Calculated properties

Calculations on cubic Ba2Ru3O9 (barium ruthenium oxide) [I23] with r²SCAN (remark: has imaginary modes) yield a minimum phonon frequency (negative if imaginary) of -177 cm-1.

With r²SCAN+rVV10, we obtain for tetragonal CaLa2Se4 (calcium lanthanum selenide) [I-42d] (temperature: 600 K) a lattice heat conductivity of 0.86 W/m-K, a κ_L (isotopically pure) of 0.87 W/m-K, a polycrystalline lattice thermal conductivity (100 nm grain size) of 0.80 W/m-K, a phonon thermal diffusivity D_ph of 0.55 mm²/s, a C_V of 1.57 MJ/(m³ K) and an anharmonic phonon linewidth as a percentage of phonon frequency (weighted by heat capacity) of 4.1.

With r²SCAN+U, we obtain for orthorhombic TbCrO3 (terbium chromium oxide) [Pnma] an average vibrational frequency of the terbium atoms of 137 cm-1, an average vibrational frequency of the chromium atoms of 330 cm-1 and an average vibrational frequency of the oxygen atoms of 449 cm-1.

With r²SCAN, we obtain for nordenskiöldine (CaSn(BO3)2) (temperature: 600 K) a lattice heat conductivity of 5.4 W/m-K, a κ_L (isotopically pure) of 5.5 W/m-K, a polycrystalline lattice thermal conductivity (100 nm grain size) of 4.1 W/m-K, a phonon thermal diffusivity D_ph of 1.7 mm²/s, a C_V of 3.18 MJ/(m³ K) and an anharmonic phonon linewidth as a percentage of phonon frequency (weighted by heat capacity) of 2.7.

Calculations on Zr2SnC MAX phase [P63/mmc] with r²SCAN yield a superconducting Tc (mu* = 0.10) of 0.38 K and a superconducting Tc (mu* = 0.16) of 0.00 K.

Calculations on sulvanite Cu3NbSe4 with r²SCAN yield a Froehlich coupling parameter of the electron polaron of 0.118, an electron polaron binding energy of 3.9 meV, an effective mass of the electron polaron of 1.1 m0, a Fröhlich α (holes) of 0.096, a hole polaron stabilization energy of 3.2 meV and a m* (hole polaron) of 0.79 m0.

Calculations on monoclinic Sn3IrS8 (tin iridium sulfide) [C2/m] with r²SCAN+rVV10 yield a density of states at the Fermi level with spin-orbit coupling of 0.43 per eV per atom.

Calculations on tetragonal Mn-Pd compound Mn11Pd21 [P4/mmm] (temperature: 600 K) with r²SCAN (remark: metallic, and in good metals electrons carry most of the heat; the lattice part leaves out scattering by electrons, so may be too high) yield a lattice heat conductivity of 2.2 W/m-K, a κ_L (isotopically pure) of 2.2 W/m-K, a polycrystalline lattice thermal conductivity (100 nm grain size) of 2.0 W/m-K, a phonon thermal diffusivity D_ph of 0.81 mm²/s, a C_V of 2.76 MJ/(m³ K) and an anharmonic phonon linewidth as a percentage of phonon frequency (weighted by heat capacity) of 3.9.